Simulation summary

crystal; symmetry; case; theory; remark; result
amorphous SiO2 with 4.1 OH per nm²; -; "band of the Si-O stretch of O bonded to Hf and Si (mixed with the symmetric Hf-O stretch of O bonded to Hf and Si; the higher in wavenumber of 2 such; one mode per cell) at the reacting site after the step O-H* + O-HfBr3* → (O)2HfBr2* + HBr (earlier: HfBr4 binds at O-H and loses Br as HBr), 1.5 nm² cell"; r2SCAN+rVV10; "one small patch, and a learned potential made the glass; the product may have lower forms"; "d_avg of the bonds involved in the stretching mode 1.618 angstrom; k_∥ (Cartesian, interatomic, along the bond) 24.2 eV/Å²; relative weight of the specified vibration in the band 54 %"
Zn2SnO4 (P4122) with 6.25% Al substitution for Zn (1.5×10²¹ cm⁻³); -; ordered array of neutral impurities, 6 nearest-neighbor O, pure host's r2SCAN lattice, local symmetry 2, spin-orbit coupling neglected; LAK on r2SCAN geometries; the same calculation in HSE06 missed its lab check; "theoretical shift in band-gap energy when the undoped host is given as many electrons, balanced by a uniform positive background charge -0.008 eV; increase in the absorption threshold energy on adding the same number of electrons to the undoped host in jellium 1.353 eV; Drude effective mass of the pure host with as many conduction electrons on a homogeneous positive background 0.465 m₀; unscreened plasma frequency of the undoped host with the same number of electrons in a jellium background 2.14 eV"
a Si dangling bond (backed by two O and one Si) with added S near the interface of SiO2 on Si(001) (model 2); -; 0.9 Å into the amorphous SiO2 from interface 1; HISS; "one site in one model; the defect moves or rebonds away from this site; the site was built around H, so may be tight; a lower structure may be missing; the passivant also bonds to other atoms; includes a wider rearrangement of the stack; not checked against measurements"; "passivation reaction energy (negative if exothermic) exchanging atoms with orthorhombic S8 (Fermi level at mid-gap of Si) 0.02 eV; ΔE_pass for H2S → H2 passivation (exothermic < 0), E_F at midgap of Si 0.52 eV"
organosilicate glass (SiCOH) with one methyl group to each Si (modelled as Si22C22O33H66); -; reaction Si-O + CH3OH → Si-OCH3 + H-O of one molecule with one Si-O bond, at one 1.63 Å bond picked as typical, with the attacked Si bonded to 3 O and 1 C, and the leaving O to 2 Si at an angle of 130° to the bond; PBE0-D3(BJ) on r2SCAN+rVV10 geometries; "barely checked against measurements; the glass is a bond-switching model; probably about 0.2 eV too low, to judge by coupled cluster on molecules"; "barrier height ΔE‡ relative to the infinitely separated molecule and glass 1.54 eV; activation barrier ΔE‡ referenced to the molecule's most stable precursor state at the bond 1.94 eV"
2H-WSe2 (P63/mmc) with S on 6.25% of the Se sites (2.0×10²¹ cm⁻³); -; bulk layered crystal, periodic array of neutral dopants, at the undoped r2SCAN+rVV10 lattice, no spin-orbit coupling; HSE06 on r2SCAN+rVV10 geometries; not checked against measurements; "number of free carriers per dopant atom in the host bands 0.00; theoretical undoped band-gap energy E_g0 1.496 eV; theoretical doped-supercell band gap (filled to empty bands, sampled k-points) 1.500 eV"
substitutional N at the O site near the interface between SiO2 and the polar faces of 4H-SiC; -; 0.9 Å into the amorphous SiO2 from interface 1, the Si face, (0001), of 4H-SiC against SiO2, at a site bonded to 2 Si, Fermi level at the VBM of 4H-SiC, against N2 molecules and O2 molecules; HSE06; "one site in one model; its rebonding leaves an atom further out short of a bond; not checked against measurements"; defect formation energy E_f for q = +1 5.37 eV
orthorhombic TiSi2; Cmcm, #63; tin impurity atoms dissolved, Δμ_i ≤ 0 and vacancy E_f ≥ 0 as the only bounds on the rich limits, no limits from other compounds; RPBE on r2SCAN geometries; the same calculation in r2SCAN missed its lab check; "equilibrium activation energy for diffusion by the Si vacancy mechanism, relative to its most stable site (Ti-rich limit) 0.48 eV; activation energy for Si-vacancy-mediated diffusion at equilibrium under Si-rich conditions, referenced to the most stable site 1.17 eV"
reaction Co(iPr-amd)2* → Co(CH3CH(CH3)NC(CH2)NCH(CH3)CH3)(iPr-amd)* + H* on Si-terminated CoSi2(111) precovered with 6.1 H per nm²; -; 1.49 nm² cell, iPr-amd: N,N'-diisopropylacetamidinate; harmonic transition-state theory on r2SCAN+rVV10//rev-vdW-DF2; "the same calculation in rev-vdW-DF2 missed its lab check on clean surfaces' barriers; may be too fast, as any rise to the separated fragments isn't counted; may be bound too weakly, as this method favours another spin"; "log₁₀ of the forward rate constant k_f (s⁻¹) at 200 °C 5.1; log₁₀ of the forward rate constant k_f (s⁻¹) at 300 °C 6.4; log₁₀ of the forward rate constant k_f (s⁻¹) at 400 °C 7.4"
O_i at the 180° (100) domain wall of polar Pca2₁ Hf0.5Zr0.5O2; -; tetragonal pattern reversed, polar layers in register, cation planes alternating along c, charge -2, defect at (0, 0, 0.5) in the non-polar parent cell, one defect per 51 Å² of wall, wall moving with O crossing the cation plane; r2SCAN on r2SCAN+rVV10 geometries; not checked against measurements; domain-wall motion barrier without the defect, for the same wall area 0.105 eV
GaAs; -; As_Ga–Te_As complex, charge 0, spin 1/2, about C3v symmetry, nucleus: As with 3 As at 2.51 Å, part of the defect and with the most spin; HSE06; "the isotropic part lacks core polarization; in a test radical the isotropic part was over 25% off the all-electron value"; "isotropic part of the ⁷⁵As hyperfine interaction 1145 MHz; ⁷⁵As dipolar hyperfine coupling A_dip (A∥ = A_iso + 2A_dip) 125 MHz"
Mn substituting for Ni at the coincidence interface of NiAl(110) with bcc Ta(110); -; solute coverage 1 atom per 0.70 nm², 2:3 coincidence cell, 0° rotation, Ta strained 0.1% and 0.1%; PBEsol; "not checked against measurements; an idealized interface, with no sites tried inside the Ta"; lowest segregation energy, referenced to a substitutional site in bulk NiAl (negative values favour segregation) -0.50 eV
a-In–Ga–Zn–O with cation ratio In:Ga:Zn = 10:1:1; -; "O atom (bonded to 2 In and 1 Ga; 3.85 Å from the defect) at an O vacancy (charge 0; the missing O was bonded to 4 In; nearest metals In at 1.8 Å, In at 2.0 Å, In at 2.4 Å, In at 2.7 Å and In at 3.9 Å)"; HSE06 on r2SCAN geometries; "such values missed their lab check; a learned potential made the glass"; nuclear quadrupole coupling constant C_Q of ¹⁷O 5.80 MHz